First-principles data

TiTaW₂ (P-3m1), neutral point defect V_{W} (next to 4 Ti and 4 W), supercell of 36 atoms; r2SCAN+SOC; D(E) averaged from about 0.4 eV below to about 0.4 eV above EF 1.024 states/eV per atom
MnWO₄ (P-1); optB88-vdW; D(E) averaged from about 0.4 eV below to about 0.4 eV above EF 0.295 states/eV per atom; max. atomic spin moment ms 4.008 μB; vs lab value: MnWO4 (P2/c): ordered moment 4.42 μB (for Mn)
WIr₂Rh (Amm2), point defect Ag_{Ir} (site 2 of 3), substitution level 1/16; HSE06; D(E) averaged from about 0.4 eV below to about 0.4 eV above EF 0.464 states/eV per atom
Co₂Si (P6₃/mmc); PBEsol; D(E) averaged from about 0.4 eV below to about 0.4 eV above EF 1.088 states/eV per atom
LiRuO3 (R-3c); HSEsol+SOC (remark: doubtful: a missing or small moment may come from starting with too little spin, or none); D(E) averaged from about 0.4 eV below to about 0.4 eV above EF 0.286 states/eV per atom
ZrTi2SnSe8 (C2/m), neutral Se vacancy (next to 1 Sn, 1 Ti and 1 Zr), 36-atom cell; r2SCAN+rVV10; D(E) averaged from about 0.4 eV below to about 0.4 eV above EF 0.160 states/eV per atom
Ga2Al6N5P3 (Cm), Sn substituting for P (site 1 of 3), 1 in 9; PBEsol; D(E) averaged from about 0.4 eV below to about 0.4 eV above EF 0.178 states/eV per atom
YIn₃Te₄ (R-3m), neutral point defect V_{Te} (next to 3 In and 3 Y), supercell of 32 atoms; LDA; D(E) averaged from about 0.4 eV below to about 0.4 eV above EF 0.339 states/eV per atom